Simulation summary

PBEsol run on Ti2AgAl3 [Cmmm], (010) surface, 6.2 Å film finished: E_surf = 2.1 J/m^2
r²SCAN+SOC run on PtPdIn [C2/m, No. 12], V_{Pt}[0] (next to 6 In, 4 Pd and 2 Pt), 36-atom cell, from the pure elements (remark: doubtful: it includes the strain energy of another functional's geometry) finished: formation energy = 1.2 eV
r2SCAN run on FeCo2Pt3Ni2 [P4mm, No. 99], (110) face, 5.7 Å film finished: average nearest-neighbor distance = 2.506 Å, film thickness (nucleus to nucleus) = 4.074 Å, minimum interatomic distance = 2.324 Å
PBEsol run on YbGdCu4 [I-4m2, No. 119] finished: V/N = 16 Å³ per atom
PBEsol run on AlGeTe3, V_{Al}[0] in a sheet, 40-atom cell, from the pure elements (remark: doubtful) finished: formation energy = 3.2 eV
r2SCAN run on In2PSb [Ima2, No. 46], V_{In}[0] (next to 2 P and 2 Sb), 32-atom cell finished: mean radial displacement of the defect's first coordination shell (positive outward) = -0.279 Å, largest atomic shift in the host crystal = 0.660 Å
r2SCAN run on Ti2MoMn3, (110) thin film, about 8 Å thick, with Co for the outermost Mn finished: work function φ = 4.5 eV
r²SCANh run on TiVO4 [Pmc21, No. 26], Fe_{V}, 1 in 4 finished: calculated largest E_g near the Fermi energy = 1.350 eV, calculated E_LUMO − E_HOMO = 1.350 eV, net spin magnetic moment per cell = 7 Bohr magnetons, largest on-site spin moment = 3.994 Bohr magnetons
PBEsol run on ZrV2WN2 [Pmma, No. 51] finished: V/N = 12 Å³ per atom
vdW-DF3-opt1 run on Cd3Zn3SSe5 [P1], neutral Se vacancy (site 2 of 5), 24-atom cell, from the pure elements (remark: doubtful: it includes the strain energy of another functional's geometry) finished: formation energy = 3.0 eV
PBEsol run on LaScAl2 [P4/mmm], Zn substituting for Al, 5% Zn finished: electronic density of states near the Fermi level (within about 0.4 eV) = 0.618 states/eV per atom
DD-RSH-CAM run on Cs4HCl2Br [P2/m] finished: calculated largest E_g near the Fermi energy = 6.189 eV, calculated E_LUMO − E_HOMO = 6.189 eV